Simulation summary

optB88-vdW//rev-vdW-DF2 predicts that the reaction BH2OC(CH3)(CHC(CH3)(O))* → BHOC(CH3)(CHC(CH3)(O))* + H* on Mo(110) (remark: the same calculation in rev-vdW-DF2 missed its lab check) has an activation barrier relative to the adsorbed reactant of 0.31 eV and a saddle-point energy with respect to the gaseous reactant of -2.91 eV.
PBEsol + transition-state theory with r²SCAN vibrations gives HfSi2 (No. 63) (Si excess of 0.2 at.%) (remark: the same calculation in r2SCAN missed its lab check on diffusion in compounds; a lower path may exist) an activation energy for net-transport (non-tracer) diffusion of whole formula units along the c axis at 300 °C of 3.67 eV, a common logarithm of the c-axis net-transport diffusivity (not the tracer value) of whole formula units in cm²/s at 100 °C of -50.9, a common logarithm of the c-axis net-transport diffusivity (not the tracer value) of whole formula units in cm²/s at 300 °C of -33.6 and a common logarithm of the c-axis net-transport diffusivity (not the tracer value) of whole formula units in cm²/s at 400 °C of -28.8.
optB88-vdW//r²SCAN+rVV10 gives an inhibitor layer of aniline (bound by aniline + NH2* → C6H6N* + NH3) on aminated monoclinic HfO2(001), with 3.8 bridging NH2 and 3.8 bridging OH per nm² (1.06 nm² cell) (remark: r2SCAN+rVV10 missed its lab check on layers' densities and losses; the slab has a lower form) an incremental reaction energy per molecule from 0 to 0.9 molecules per nm² of -0.08 eV, an incremental reaction energy per molecule from 0.9 to 1.9 molecules per nm² of -0.20 eV, an incremental reaction energy per molecule from 1.9 to 2.8 molecules per nm² of -0.25 eV and an incremental reaction energy per molecule from 2.8 to 3.8 molecules per nm² of -0.39 eV.
LAK on r²SCAN geometries predicts that diamond-structure Ge (Fd-3m) in which Sn replaces 1.85% of the atoms (N_Sn = 8.1×10²⁰ cm⁻³) (neutral dopants arranged periodically, fixed undoped r2SCAN cell, without spin-orbit interaction, Ec evaluated at L) (remark: not checked against measurements) has a zone-folding-corrected conduction-band group velocity relative to the undoped band's, at the Fermi level that one electron per dopant would give of 1, a spectral weight of the unfolded conduction band at the level corresponding to one electron per dopant of 99 %, a contribution of tin orbitals to the conduction band at the hypothetical Fermi surface for one electron per dopant of 1.5 % and a wavefunction weight of the undoped conduction band on the replaced atom, at the nominal Fermi level for one electron per impurity atom of 1.9 %.
rev-vdW-DF2 gives the reaction SiIN(CH3)2* → N(CH3)2* + SiI* on Si-terminated TiSi(210) (axes b < c < a) (remark: not checked against measurements) a ΔE_rxn (species adsorbed separately) of 0.57 eV.
ωB97M-V//ωB97X-D3(BJ) gives the dipolar dissociation (DD) channel e⁻ + NO3 → O⁻ + [NO2]⁺ + e⁻ (gas phase) (parent molecule: the neutral radical of the nitrato ligand) (remark: not checked against measurements) a thermodynamic energy threshold E_thr at 0 K of 10.24 eV.
DLPNO-CCSD(T)/CBS//B3LYP-D4 plus ωB97M-V/SMD solvation predicts that the aqueous reaction NH3 + Mo(O)2(OH)(OMo(O)2(OH)) → Mo(O)2(OH)(NH2) + Mo(O)2(OH)2 (undissociated molecules at 1 mol/L in pure water, no explicit solvent) (remark: checked against only a few measurements) has a reaction free energy at 25 °C of -4.5 kJ mol⁻¹.
rev-vdW-DF2 predicts that Ti(CH3CH(CH3)O)2(NH3) adsorbed on N/Ti-terminated TiN(100) (remark: this method missed its lab check) has a formation energy relative to Ti(s), CH4(g), H2O(g), NH3(g) and H2(g) of -0.09 eV.
rev-vdW-DF2 on r²SCAN+rVV10 geometries predicts that the system of one Se atom and an unsupported graphene layer with one vacant C site (remark: r2SCAN+rVV10 missed the one such barrier measured; partly strain, at r2SCAN+rVV10's lattice constant) has a saddle-point energy for passage through the sheet relative to the isolated atom of -1.75 eV.
r²SCAN+rVV10 gives a surface Ru atom (bonded to 9 Ru, and to Br of the adsorbate; level with the adsorbate-free surface's top heavy atom; one of 3 alike) beside adsorbed atomic Br on bare Ru(0001) (coverage 0.99 per nm²) a d_min(Ru–Ru) of 2.58 Å, a longest Ru–Ru bond of 2.73 Å and a length of the Ru-Br bond to the adsorbed species of 2.59 Å.
transition-state theory on HSE06-D3(BJ)//r²SCAN+rVV10 gives the reaction [C4H11O3Si]* + Ru(tmm)(CO)3 → [C4H11O3Si]Ru(tmm)(CO)2* + CO (Ru(tmm)(CO)3 = tricarbonyl(trimethylenemethane)ruthenium) at a full inhibitor layer of butyltrihydroxysilane (bound by Si(nBu)(OH)3 + NH2* → SiC4H11O3* + NH3; 3.4 per nm²), less one molecule per cell, on amorphous Si3N4 with 4.3 NH2 and 4.3 NH per 100 Å² of surface (cell footprint 1.16 nm², gas pressure set to 10 Pa) (remark: not checked against measurements; its edge-sharing tetrahedra may be unusually reactive; one patch of a glass that a learned potential made; the reference layer relaxed to a lower form; the slab has a lower form; with estimated vibrations) an Arrhenius activation energy of the reaction from the adsorbed state at 250 °C of 1.93 eV, a common logarithm of the forward reaction rate coefficient (per second, from the adsorbed state) at 250 °C of -5.1, a log10 kr (reverse reaction, kr in s⁻¹) at 250 °C of 9.1 and a log10 of the reaction probability at 250 °C of -17.0.
TASK on r²SCAN+rVV10 geometries predicts that the Mo/o-Hf0.5Zr0.5O2/Mo stack in short circuit ((001)-oriented Pca2_1 film, (110)-oriented metal) (8 cation planes thick, ordered alloy, bcc Mo strained to fit the film, abrupt single-domain model, polarization counted from cubic fluorite, with 1 O added for each outermost cation at its top interface, at the bottom electrode) (remark: the same calculation in r2SCAN+rVV10 missed its lab check; includes any change in the interface's bonding) has a change in electron Schottky barrier height on polarization reversal (P away from minus toward the electrode) of 0.18 eV.